DFT results

According to HSE06, Ti₅Cu₁₂O₁₆ (space group I23, no. 197) has an atomic volume of 20.4 Å3/atom. According to r2SCAN+rVV10, InYTeSe (space group R3m, no. 160) (temperature: 300) has a lattice contribution to the thermal conductivity at room temperature, maximized over direction (Boltzmann equation, r2SCAN functional) of 1.28 W m⁻¹ K⁻¹, a Tr(κL)/3 of the isotopically pure material at room temperature (BTE, r2SCAN functional) of 1.13 W m⁻¹ K⁻¹, a four-phonon contribution to the total scattering rate of heat-carrying phonons at room temperature (BTE, r2SCAN) of 19.2 %, a phonon MFP at 50% of cumulative κL at room temperature from the Boltzmann transport equation with r2SCAN of 8.2 nm, a r2SCAN phonon thermal conductivity in the a direction at room temperature from Boltzmann transport theory of 1.28 W m⁻¹ K⁻¹ and a b-axis κl at room temperature obtained by solving the BTE with the r²SCAN functional of 1.28 W m⁻¹ K⁻¹. At the HSE06 level, NiBiPb₆TlSi₆O₂₁ (space group R32, no. 155) shows a calculated band-gap energy of 3.54 eV. According to r²SCAN, Ni₃CoH₆ (space group R3, no. 146) (spin polarization neglected) has a ΔHf of 0.12 eV/atom.